First-principles data

r2SCAN with a full core hole predicts that an O atom (neighbours Zn at 2.00 Å (which has 4 O), Zn at 2.05 Å (4 O), In at 2.20 Å (6 O), In at 2.22 Å (5 O)) in indium zinc oxide (amorphous, 1 In per 2 Zn) (quenched, defect-free, sample ID 7, 1 eV broadening applied, energy calibrant: measured ZnO peak) (remark: such values missed their lab check; a learned potential made the glass) has an onset of the O K-edge absorption (where the cross-section reaches 0.25 Mb) of 531.57 eV, a centroid of the O K-edge absorption (over 528 to 548 eV) of 538.43 eV, a peak energy of the O K-edge absorption (1st of 3 peaks) of 534.4 eV, a peak energy of the O K-edge absorption (2nd of 3 peaks) of 538.2 eV and a peak energy of the O K-edge absorption (3rd of 3 peaks) of 541.1 eV.
PBE0-D3(BJ)/SMD//B3LYP-D4 gives the reaction in which HO2⁻ in water oxidizes the silicon–silicon bond of the Si model cluster Si(SiH3)(OH)2-SiH3 (stepwise oxidative pathway, 1 M etchant, 6 added explicit waters) (remark: this method missed its lab check; the change with temperature is unreliable) a log10 of the Eyring rate per bond in s⁻¹ (80 °C, 1 mol/L of etchant) of 6.3.
r2SCAN+rVV10 with HSE06 band edges gives an antimony dopant on a cadmium site in ordered Mg0.75Cd0.25Te [P-43m] (ordered alloy, under the most favorable growth conditions for the defect, Δμ_Sb = 0 eV and Δμ_Cd = -0.81 eV relative to the elemental phases) (remark: the defect may not keep this charge in a larger cell; an unsure finite-size correction; not checked against measurements) a formation energy with Fermi level at valence band top (charge +3) of 0.11 eV.
r2SCAN+rVV10 predicts that the reaction Si-O + H2 → Si-H + H-O of one molecule with one Si-O bond in standard-density a-SiO2 network prepared by the bond-switch technique (at the saddle point for breaking one 1.62 Å bond between the attacked Si (bonded to 4 O) and the leaving O (bonded to 2 Si, bond angle 122°), selected for its low transition state) (remark: the glass is a bond-switching model; the attacked bond doesn't fully break) has a Bader charge of the attacked Si of 3.21 e, a Bader charge of the leaving O of -1.54 e, a Bader charge of the molecule's attacking H of -0.57 e and a Bader charge of the transferred H of 0.55 e.
HSE06 gives the manganese-lithium pair (Mn_Ga–Li_Ga) in wurtzite gallium mononitride [P63mc] (charge-state-specific ground-state geometry) (remark: not checked against measurements) a transition level above the valence band top at a hydrostatic volume change of -1.5% (-1/-2) of 1.907 eV, a transition level above the valence band top at a hydrostatic volume change of +1.5% (-1/-2) of 1.800 eV, a transition level above the valence band top at -2% biaxial strain in the (001) plane (-1/-2) of 1.833 eV, a transition level above the valence band top at +2% biaxial strain in the (001) plane (-1/-2) of 1.687 eV, a transition level above the valence band top at -1% strain under uniaxial stress along [100] in the most favourable orientation (-1/-2) of 1.828 eV and a transition level above the valence band top at +1% strain under uniaxial stress along [100] in the most favourable orientation (-1/-2) of 1.830 eV.
r2SCAN gives the 48 In atoms in indium zinc oxide (amorphous, 2 In per 1 Zn) (defect-free, melt-quenched sample 8) (remark: not checked against measurements; a learned potential made the glass) a standard deviation over atoms of the initial-state In 1s shift of 0.28 eV, a lowest initial-state In 1s binding-energy shift (relative to their mean) of -0.76 eV and a highest initial-state In 1s binding-energy shift (relative to their mean) of 0.65 eV.
HISS gives a Ge dangling bond (backed by two Si and one Ge) with added F near the interface of SiO2 on relaxed Si0.5Ge0.5(001) (0.6 Å into the Si0.5Ge0.5 from interface 2) (remark: one site in one model; the site was built around H, so may be tight; a lower structure may be missing; not checked against measurements) a passivation reaction energy (negative if exothermic) exchanging atoms with F2 molecules (Fermi level at mid-gap of Si0.5Ge0.5) of -4.02 eV and a passivation reaction energy (negative if exothermic) from HF, releasing 1/2 H2 (Fermi level at mid-gap of Si0.5Ge0.5) of -0.98 eV.
r2SCAN on r2SCAN+rVV10 geometries gives a Cl atom (bonded to Si) of intact adsorbed SiH3Cl on bare C54-TiSi2(001) (coverage 0.64 per nm²) (remark: the thin slab distorts; the surface is metastable, as it has a lower form; at best metastable, as a reacted form is lower) a Bader charge of Cl (ground state) of -0.77 e, a Bader charge of Cl (with the core hole, counting its charge) of -0.06 e and an adsorbate's gain of Bader electrons with the core hole (which overstates the charge transfer) of 0.56.
optB88-vdW on rev-vdW-DF2 geometries gives an ordered monolayer of the alcohol C18H38O (R-OH → RO* + H*, R = octadecyl, H* on a surface anion) on pristine MgO(100) (remark: not checked against measurements; a small difference, which magnifies errors; at one density or more, protons moved, so the layer isn't quite the equation's product) a reaction energy per added molecule (on going from 3.25 to 3.79 per nm², negative if favourable) of -2.6 eV and a reaction energy per added molecule (on going from 3.79 to 4.55 per nm², negative if favourable) of -3.7 eV.
r2SCAN predicts that an antimony dopant on an aluminum site in ordered Ga0.75Al0.25P [P-43m] (atomically ordered alloy) has a Bader charge of the Sb atom (defect charge +2) of 0.87 e, a Bader charge of the Sb atom (defect charge +1) of 0.81 e and a Bader charge of the Sb atom (defect charge 0) of 0.77 e.
PBEsol predicts that the Σ5 (210)[001] symmetric tilt coincidence-site-lattice boundary in CsCl-type RuAl with P occupying the Al site (A = 1.19 nm² per solute) (remark: not checked against measurements) has a Rice-Wang change in the work of separation per solute atom (negative if embrittling) (solute left where the cleavage finds it) of 0.50 eV.
DLPNO-CCSD(T)/CBS//B3LYP-D4 plus ωB97M-V/SMD solvation gives neutral aqueous hydrolysis of Si(OSiH3)2F–OSiH3 (a cluster mimicking SiO2) at the Si–O bond (associative pathway in pure water, 3 extra explicit H2O) (remark: this method missed its lab check) a Gibbs energy of the fourth intermediate relative to the separated reactants (adduct, 25 °C) of 63.5 kJ/mol.
binary-encounter-Bethe (BEB) theory on G0W0 levels//ωB97X-D3(BJ) predicts that gaseous (CF3)2CHOH (name: hexafluoroisopropanol) (remark: not checked against measurements) has an electron-impact ionization rate coefficient (Maxwellian electrons, kT = 2 eV) of 3.6e-17 m³/s, an electron-impact ionization rate coefficient (Maxwellian electrons, kT = 3 eV) of 5.6e-16 m³/s, an electron-impact ionization rate coefficient (Maxwellian electrons, kT = 5 eV) of 6.4e-15 m³/s and an electron-impact ionization rate coefficient (Maxwellian electrons, kT = 10 eV) of 5.3e-14 m³/s.
optB88-vdW//rev-vdW-DF2 gives the reaction SiH3N(CH3)2* → SiH2N(CH3)2* + H* on Si-terminated Mo3Si(110) precovered with 3.7 N(CH3)2 per nm² (1.35 nm² cell) (remark: the same calculation in rev-vdW-DF2 missed its lab check on clean surfaces' barriers; the layer rearranges into a higher form than its reference, and a lower one may exist; the search may have missed a lower arrangement of the layer) an activation barrier from the adsorbed reactant of 0.19 eV and an energy of the transition state less that on the clean surface, both relative to the gas of 0.79 eV.
harmonic transition-state theory on RPBE//rev-vdW-DF2 gives the reaction MoO2* → MoO* + O* on Mo(110) precovered with 7.1 C per nm² (1.12 nm² cell) (remark: the surface itself rearranges; the layer rearranges into a higher form than its reference, and a lower one may exist; the layer rearranges into a lower form than its reference; the layer has a lower arrangement that the search missed; the search may have missed a lower arrangement of the layer; may include a further rebuilding of the surface) a log10 of the backward rate constant in s⁻¹ (300 °C, per site at unit coverages) of -2.3.
optB88-vdW//rev-vdW-DF2 predicts that CH2OH on Rh(111) in the presence of preadsorbed EtCp (1.9 ligands/nm²) (1.57 nm² surface supercell) (remark: the same calculation in rev-vdW-DF2 missed its lab check on clean surfaces; the clean surface's cell may differ in width) has a change in adsorption energy from the clean surface (positive if weaker) of 0.09 eV.